DFT results

Crystal & Space group & Case & Functional & Result \\
\hline
thortveitite-type In2Ge2O7 & C2/m & Bi substituting for Ge, 1 in 6 & r2SCAN+D3(BJ)-ATM & ΔE_sub 4.07 eV \\
V2WMoSi8 & P2/m & Hf substituting for V (site 2 of 2), 1 in 4 & TM & average DOS within approximately ±0.4 eV of the Fermi level 0.300 states/eV per atom \\
Mo-Al compound MoAl5 & R-3c, No. 167 & bismuth replacing aluminum (next to 10 Al and 2 Mo), doped with 2.5% bismuth & PBEsol & average DOS within approximately ±0.4 eV of the Fermi level 0.316 states/eV per atom \\
rhombohedral Hf2Ta2V3C7 & R-3m & - & TM & average DOS within approximately ±0.4 eV of the Fermi level 0.420 states/eV per atom \\
cubic KNa2P & Fm-3m & (110) slab, slab thickness = 10.1 Å & HSE06 & valence band maximum below the vacuum level 2.79 eV \\
orthorhombic Cr3C2 & Cmcm & (110) slab, slab thickness = 10.7 Å & PBEsol & workfunction 4.35 eV \\
tetragonal Y3Co2Zn & P4/mmm & - & PBEsol+SOC & average DOS within approximately ±0.2 eV of the Fermi level 0.627 states/eV per atom; maximum spin magnetic moment on a single atom 0.561 Bohr magnetons; highest atom-resolved orbital moment mL in absolute value 0.033 Bohr magnetons \\
tetragonal ordered ZnGe0.5Si0.5P2 & I-4 & boron-for-silicon substitution (B_Si), 1 out of 4 & r²SCAN & ΔE_sub 1.38 eV \\